Calculated properties

Q: What does HSE06 + one-dimensional multiphonon theory give for the V(Ga)-Hf(In) associate in InGaZnO4 (P2/m) (cation-ordered structure, In site coordinated by 6 O, average distance 2.19 Å, total magnetic moment 2 μB for q = 0 and 1 μB for q = -1) (remark: one charge is never the lowest (negative U); from an extrapolated curve; near or past the s-wave limit, so it only shows fast capture; depends on where the coupling is taken; such values missed their lab check badly, and real capture can be far faster)?
A: The direct multiphonon capture cross-section at 300 K (hole capture at charge -1) is 1.2e-13 cm², the direct multiphonon capture cross-section at 150 K (hole capture at charge -1) is 2e-13 cm², the direct multiphonon capture cross-section at 450 K (hole capture at charge -1) is 9.3e-14 cm², the direct multiphonon capture coefficient at 300 K (hole capture at charge -1) is 9.8e-07 cm³/s and the activation energy of the capture cross-section near 300 K (hole capture at charge -1) is -0.02 eV.

Q: What does DD-r²SCAN + one-dimensional multiphonon theory with HSE06 coupling give for V(O) in rutile TiO2 (P42/mnm) (total spin moment of 0 μB in the +2 charge state and 1 μB in the +1 charge state) (remark: depends on the cell's size; from an extrapolated curve; other routes probably dominate; such values missed their lab check badly, and real capture can be far faster)?
A: The direct multiphonon capture cross-section at 300 K (electron capture at charge +2) is 6.5e-16 cm².

Q: What does r²SCAN + one-dimensional multiphonon theory with HSE06 coupling give for C(O) in ordered Hf0.5Zr0.5O2 (Pc) (on the O sublattice with 2 Hf and 2 Zr neighbours, average bond length 2.19 Å, total magnetization 0 μB for q = +2 and 1 μB for q = +1, in a metastable structure at q = +1) (remark: it has rearranged away from the named sites; one charge is never the lowest (negative U); from an extrapolated curve; near or past the s-wave limit, so it only shows fast capture; such values missed their lab check badly, and real capture can be far faster)?
A: The direct multiphonon capture cross-section at 300 K (electron capture at charge +2) is 3e-13 cm².

Q: What does DD-r²SCAN + one-dimensional multiphonon theory with HSE06 coupling give for Pt on Si's site in 3C-SiC (F-43m) (net spin 0 μB at charge +2 and 1 μB at charge +1) (remark: the same atoms are lower as another defect; the carrier changes its orbital on the way; from an extrapolated curve; other routes probably dominate; such values missed their lab check badly, and real capture can be far faster)?
A: The direct multiphonon capture cross-section at 300 K (electron capture at charge +2) is 1.1e-22 cm².

Q: What does HSE06 + one-dimensional multiphonon theory give for the Sn(Ga)-Mn(Ga) associate in alpha-GaN (total spin moment of 3 μB in the +2 charge state and 4 μB in the +1 charge state) (remark: the pair isn't bound at some charges; such values missed their lab check badly, and real capture can be far faster)?
A: The direct multiphonon capture cross-section at 300 K (hole capture at charge +1) is 1.1e-16 cm², the direct multiphonon capture cross-section at 150 K (hole capture at charge +1) is 2.7e-17 cm², the direct multiphonon capture cross-section at 450 K (hole capture at charge +1) is 2e-16 cm², the direct multiphonon capture coefficient at 300 K (hole capture at charge +1) is 1.1e-09 cm³/s and the activation energy of the capture cross-section near 300 K (hole capture at charge +1) is 0.04 eV.

Task: estimate the r²SCAN + one-dimensional multiphonon theory with HSE06 coupling result for Sb(Zr) in monoclinic ZrO2 (P21/c) (total spin moment of 0 μB in the +1 charge state and 1 μB in the 0 charge state) (remark: one charge is never the lowest (negative U); from an extrapolated curve; near or past the s-wave limit, so it only shows fast capture; such values missed their lab check badly, and real capture can be far faster).
Answer: direct multiphonon capture cross-section at 300 K (electron capture at charge +1) 2.8e-13 cm²

Task: estimate the HSE06 + one-dimensional multiphonon theory result for Al(i) in 2H-AlN (net magnetization 1 μB (q = 0), 0 μB (q = -1), metastable geometry for q = 0) (remark: such values missed their lab check badly, and real capture can be far faster).
Answer: direct multiphonon capture cross-section at 300 K (electron capture at charge 0) 2.2e-16 cm², direct multiphonon capture cross-section at 150 K (electron capture at charge 0) 3.4e-16 cm², direct multiphonon capture cross-section at 450 K (electron capture at charge 0) 1.6e-16 cm², direct multiphonon capture coefficient at 300 K (electron capture at charge 0) 4.7e-09 cm³/s and activation energy of the capture cross-section near 300 K (electron capture at charge 0) -0.02 eV

Task: estimate the HISS + one-dimensional multiphonon theory with HSE06 coupling result for B on Ga's site next to a vacancy of As in zinc-blende GaAs (F-43m) (net spin 1 μB at charge 0 and 0 μB at charge -1, in a metastable form at charge 0) (remark: the same atoms are lower as another defect; a lower electronic state was found; the pair isn't bound at some charges; one vibration describes it poorly; the carrier moves to other atoms on the way, and a lower barrier may exist; other routes probably dominate; such values missed their lab check badly, and real capture can be far faster).
Answer: direct multiphonon capture cross-section at 300 K (hole capture at charge -1) 5.5e-24 cm²

Q: What does DD-r²SCAN + one-dimensional multiphonon theory with HSE06 coupling give for Ir(Ga) in monoclinic Ga2O3 (Ga site, CN = 6 (O), d_avg = 2.00 Å, M = 1 μB (q = +1), 0 μB (q = 0)) (remark: other routes probably dominate; such values missed their lab check badly, and real capture can be far faster)?
A: The direct multiphonon capture cross-section at 300 K (electron capture at charge +1) is 3e-23 cm².

Task: estimate the HISS + one-dimensional multiphonon theory with HSE06 coupling result for Mo on Al's site in alpha-Al2O3 (R-3c) (net spin 0 μB at charge +3 and 1 μB at charge +2) (remark: the carrier changes its orbital on the way; the repulsion is overstated; such values missed their lab check badly, and real capture can be far faster).
Answer: direct multiphonon capture cross-section at 300 K (hole capture at charge +2) 1.7e-21 cm²

Q: What does r²SCAN + one-dimensional multiphonon theory with HSE06 coupling give for C on O's site next to interstitial Cu in α-quartz SiO2 (P3221) (net spin 1 μB at charge -2 and 0 μB at charge -3, in a metastable form at charge -2) (remark: one charge is never the lowest (negative U); an unsure charge correction; the repulsion is overstated; such values missed their lab check badly, and real capture can be far faster)?
A: The direct multiphonon capture cross-section at 300 K (electron capture at charge -2) is 1.1e-24 cm².

Task: estimate the r²SCAN + one-dimensional multiphonon theory with HSE06 coupling result for Ti on In's site next to a vacancy of In in bixbyite In2O3 (Ia-3) (on the In site with 6 O neighbours at a mean 2.18 Å and the In site with 6 O neighbours at a mean 2.19 Å, net spin 2 μB at charge +2 and 1 μB at charge +1) (remark: the same atoms are lower as another defect; one charge would lose its carrier to a band; from an extrapolated curve; other routes probably dominate; such values missed their lab check badly, and real capture can be far faster).
Answer: direct multiphonon capture cross-section at 300 K (electron capture at charge +2) 1.8e-17 cm²

Task: estimate the DD-r²SCAN + one-dimensional multiphonon theory with HSE06 coupling result for the N(i)-Ti(Hf) associate in monoclinic HfO2 (total spin moment of 1 μB in the 0 charge state and 0 μB in the -1 charge state) (remark: one charge is never the lowest (negative U); the host also self-traps holes; from an extrapolated curve; other routes probably dominate; depends on where the coupling is taken; such values missed their lab check badly, and real capture can be far faster).
Answer: direct multiphonon capture cross-section at 300 K (hole capture at charge -1) 1.2e-21 cm²

Q: What does r²SCAN + one-dimensional multiphonon theory with HSE06 coupling give for Al(Ge) in quartz-type GeO2 (total spin moment of 1 μB in the 0 charge state and 0 μB in the -1 charge state) (remark: from an extrapolated curve; near or past the s-wave limit, so it only shows fast capture; depends on where the coupling is taken; such values missed their lab check badly, and real capture can be far faster)?
A: The direct multiphonon capture cross-section at 300 K (hole capture at charge -1) is 3e-13 cm².

Task: estimate the DD-r²SCAN + one-dimensional multiphonon theory with HSE06 coupling result for the Ni(i)-Sn(Si) associate in diamond cubic Si (total spin moment of 1 μB in the +1 charge state and 0 μB in the 0 charge state) (remark: the pair isn't bound at some charges; from an extrapolated curve; such values missed their lab check badly, and real capture can be far faster).
Answer: direct multiphonon capture cross-section at 300 K (hole capture at charge 0) 1.6e-14 cm²

Task: estimate the r²SCAN + one-dimensional multiphonon theory with HSE06 coupling result for the V(N)-B(Si) associate in beta-Si3N4 (N site, CN = 3 (Si), d_avg = 1.73 Å, M = 1 μB (q = +1), 0 μB (q = 0)) (remark: one charge is never the lowest (negative U); from an extrapolated curve; such values missed their lab check badly, and real capture can be far faster).
Answer: direct multiphonon capture cross-section at 300 K (hole capture at charge 0) 4.8e-20 cm²

Q: What does DD-r²SCAN + one-dimensional multiphonon theory with HSE06 coupling give for Ca(La) in rhombohedral perovskite LaAlO3 (total spin moment of 1 μB in the 0 charge state and 0 μB in the -1 charge state) (remark: from an extrapolated curve; near or past the s-wave limit, so it only shows fast capture; such values missed their lab check badly, and real capture can be far faster)?
A: The direct multiphonon capture cross-section at 300 K (hole capture at charge -1) is 7.3e-14 cm².

Q: What does r²SCAN + one-dimensional multiphonon theory with HSE06 coupling give for H(i) in molybdenite (MoS2) (P63/mmc) (total spin moment of 1 μB in the 0 charge state and 0 μB in the -1 charge state) (remark: from an extrapolated curve; such values missed their lab check badly, and real capture can be far faster)?
A: The direct multiphonon capture cross-section at 300 K (electron capture at charge 0) is 5.8e-16 cm².